Calculated properties

| Compound | Case | Method | Remark | Result |
|---|---|---|---|---|
| layered hexagonal phase of GaN containing beryllium at 12.5% and tin at 12.5% of the cation sites, constrained to stay flat | relaxed lattice parameters and positions (zero stress), one Ga₃₆Be₆Sn₆N₄₈ SQS, no configurational averaging | r2SCAN+rVV10 | - | mean Bader charge of Ga 1.69 e; mean Bader charge of Sn 2.14 e; mean Bader charge of Be 1.74 e; mean Bader charge of N -1.75 e |
| lithium and silicon co-doped zinc blende GaN, 4.17 at.% Li and 8.33 at.% Si on the cation sublattice | relaxed lattice parameters and positions (zero stress), one Ga₄₂Si₄Li₂N₄₈ SQS, no configurational averaging | r2SCAN+rVV10 | - | mean Bader charge of Ga 1.65 e; mean Bader charge of Li 0.87 e; mean Bader charge of Si 3.14 e; mean Bader charge of N -1.74 e |
| tetragonal P42/nmc ZrO₂ with Ga and V substituting 9.38% and 9.38% of the cations, respectively | relaxed lattice parameters and positions (zero stress), one Zr₂₆Ga₃V₃O₆₄ SQS, no configurational averaging | r2SCAN+rVV10 | the tetragonal cell is distorted, and is tetragonal only on average | mean Bader charge of Ga 2.00 e; mean Bader charge of Zr 2.69 e; mean Bader charge of V 2.36 e; mean Bader charge of O -1.30 e |